DFT results

r²SCAN gives Sr$_{3}$Lu$_{4}$O$_{9}$ (R32) a ΔH$_{f}$ of -3.5 eV per atom.
r²SCAN+rVV10 predicts that Rb$_{3}$Sb$_{2}$Br$_{9}$ (P$\bar{3}$c1) has a ΔH$_{f}$ of -1.3 eV per atom.